Calculated properties

Calculations on the (11-20) surface plane of palladium telluride Pd12Te (space group R-3) with GGA-PBEsol yield a work function Φ of 4.87 eV.
With r²SCAN, from the Fermi surface, we obtain for Sm3Ge2Si2 (space group Immm) a ⟨ωp⟩ of 3.11 eV.
With r²SCAN, we obtain for the niobium silicide Nb3Si2 (space group P4/mbm) an incompressibility of 203 GPa.
Calculations on the neodymium copper antimonide NdCuSb2 (space group P4/nmm) with Meep, on r²SCAN yield a wire grid polarizer contrast ratio at 365 nm of 33.4 dB and a pass-axis transmittance of the wire grid at 365 nm of 66 %.
Calculations on ReAl12 (space group Im-3) with r²SCAN yield an E_f of -0.14 eV/atom.
Calculations on the magnesium cadmium gallium sulfide MgCdGa4S8 (space group P-4) with r²SCANh yield a calculated band gap Eg of 3.63 eV.
With linear response in PBEsol, we obtain for Nb4V2Si5 (space group Ibam) a λe-ph of 0.56.
With r²SCAN+U, we obtain for Ga2VO4 (space group Imma) a phonon mean free path at 50% cumulative lattice thermal conductivity at 300 K (BTE, r2SCAN+U) of 118.2 nm, a four-phonon contribution to the total scattering rate of heat-carrying phonons at 300 K (BTE, r2SCAN+U) of 3.1 % and a κL/κL,bulk for 50 nm grains at 300 K (r2SCAN+U) of 36.1 %.
With r²SCAN, we obtain for the (2 0 -1) surface plane of yttrium technetium carbide Y2Tc2C3 (space group C2/m) a specific surface energy of 2.14 J m-2.
Calculations on the lead zirconium oxide PbZrO4 (space group I4_1/a) with r²SCANh yield a calculated band gap Eg of 2.93 eV.
With optB86b-vdW, we obtain for the beryllium hafnium telluride BeHfTe (space group Cmcm) a volume of 19.8 A^3/atom.
Calculations on A15 SnZr3 with Meep, on r²SCAN yield a wire grid polarizer contrast ratio at 193 nm of 22.2 dB and a pass-axis transmittance of the wire grid at 193 nm of 30 %.